{"formula": "Hf4SeS3Te4", "sg": "Cm", "xc": "TM", "remark": "doubtful: it includes the strain energy of another functional's geometry", "energy of formation [eV per atom]": -1.21}
{"formula": "Nb2WSe6", "sg": "C2/m", "xc": "r2SCAN+SOC", "remark": "doubtful: it includes the strain energy of another functional's geometry", "energy of formation [eV per atom]": -0.78}
{"formula": "CaCu4P2", "sg": "Cmmm", "xc": "MS-PBEl", "remark": "doubtful: it includes the strain energy of another functional's geometry", "energy of formation [eV per atom]": -0.37}
{"formula": "HfZrSnTe6", "sg": "R-3", "xc": "rev-vdW-DF2", "energy of formation [eV per atom]": -0.57}
{"formula": "Pb5SSe4", "sg": "I4/m", "xc": "HSE06", "remark": "doubtful: it includes the strain energy of another functional's geometry", "energy of formation [eV per atom]": -0.59}
{"formula": "Lu2Nb2SiO9", "sg": "C2/m", "xc": "PBEsol", "energy of formation [eV per atom]": -2.99}
{"formula": "CaGd3Cd12", "sg": "P-6m2", "xc": "HSE06", "remark": "doubtful: it includes the strain energy of another functional's geometry", "energy of formation [eV per atom]": -0.27}
{"formula": "CaCd2O3", "sg": "Cmmm", "xc": "HSE06", "energy of formation [eV per atom]": -1.38}
{"formula": "IrRh3Al12", "sg": "Imm2", "xc": "SCAN+rVV10", "remark": "doubtful: it includes the strain energy of another functional's geometry", "energy of formation [eV per atom]": -0.78}
{"formula": "MnAu4Mg3", "sg": "I4/mmm", "xc": "WC", "remark": "doubtful: it includes the strain energy of another functional's geometry", "energy of formation [eV per atom]": -0.46}
{"formula": "PbCd2SnS4", "sg": "Pmmm", "xc": "HSE06", "remark": "doubtful: it includes the strain energy of another functional's geometry", "energy of formation [eV per atom]": -0.47}
{"formula": "MnGeTe4", "sg": "C2/m", "xc": "rVV10", "energy of formation [eV per atom]": -0.07}
{"formula": "CaBeSe2", "sg": "I-42d", "xc": "r2SCAN", "energy of formation [eV per atom]": -1.44}
{"formula": "CaPbMo2O8", "sg": "I-4", "xc": "PBEsol", "energy of formation [eV per atom]": -2.25}
{"formula": "ScNiGa5", "sg": "P4/mmm", "xc": "PBEsol", "energy of formation [eV per atom]": -0.49}
{"formula": "SrNiRuGe2", "sg": "I-4m2", "xc": "PET-OMat-S (machine-learned potential)", "energy of formation [eV per atom]": -0.49}
{"formula": "Bi2In2Sb2S9", "sg": "C2/m", "xc": "LDA", "remark": "doubtful: it includes the strain energy of another functional's geometry", "energy of formation [eV per atom]": -0.53}
{"formula": "Zn4N", "sg": "Pm-3m", "xc": "r2SCAN", "energy of formation [eV per atom]": 0.37}
{"formula": "KLiZnTe2", "sg": "I-4m2", "xc": "r2SCAN", "energy of formation [eV per atom]": -1.00}
{"formula": "KYCoCl6", "sg": "P312", "xc": "LDA", "remark": "doubtful: it includes the strain energy of another functional's geometry", "energy of formation [eV per atom]": -1.79}
{"formula": "TaFeRh6", "sg": "P4/mmm", "xc": "HSE06", "remark": "doubtful: it includes the strain energy of another functional's geometry", "energy of formation [eV per atom]": -0.53}
{"formula": "LaFe2Ge", "sg": "P63/mmc", "xc": "HSE06", "remark": "doubtful: it includes the strain energy of another functional's geometry", "energy of formation [eV per atom]": -0.02}
{"formula": "Zr3VS3Se5", "sg": "P3m1", "xc": "r2SCAN+D3(BJ)", "remark": "doubtful: it includes the strain energy of another functional's geometry", "energy of formation [eV per atom]": -1.29}
{"formula": "CaNiN", "sg": "P4/mmm", "xc": "r2SCAN", "energy of formation [eV per atom]": -0.74}
{"formula": "Pb4CdSe3Te2", "sg": "R-3m", "xc": "r2SCAN+rVV10", "energy of formation [eV per atom]": -0.58}
{"formula": "IrCu5", "sg": "P4/mmm", "xc": "PBEsol", "energy of formation [eV per atom]": 0.09}
{"formula": "VMo2PtTe8", "sg": "P2/m", "xc": "BEEF-vdW", "remark": "doubtful: it includes the strain energy of another functional's geometry", "energy of formation [eV per atom]": -0.13}
{"formula": "CsK3S2", "sg": "Ibam", "xc": "vdW-DF-C09", "remark": "doubtful: it includes the strain energy of another functional's geometry", "energy of formation [eV per atom]": -1.32}
{"formula": "CaIn3", "sg": "Pm-3m", "xc": "WC", "energy of formation [eV per atom]": -0.38}
{"formula": "Sn3SSe2Te3", "sg": "P3m1", "xc": "LAK", "remark": "doubtful: it includes the strain energy of another functional's geometry", "energy of formation [eV per atom]": -0.13}
{"formula": "BaAuAg", "sg": "C2/m", "xc": "r2SCAN", "remark": "doubtful: it includes the strain energy of another functional's geometry", "energy of formation [eV per atom]": -0.57}
{"formula": "Y4Li4Se3STe4", "sg": "Pm", "xc": "r2SCAN", "energy of formation [eV per atom]": -1.71}